First-principles data

compound & symmetry & case & functional & remark & surface energy per unit area [J m⁻²] \\
\hline
HfTi$_2$SiO$_8$(010) & Imm2, orthorhombic & 9.7 Å thick film & WC & doubtful: it includes the strain energy of another functional's geometry & 1.09 \\
Li2ZrO3 & Cmmm & (100) surface, 10.5 Å film & MACE-MPA-0 (machine-learned potential) & - & 0.89 \\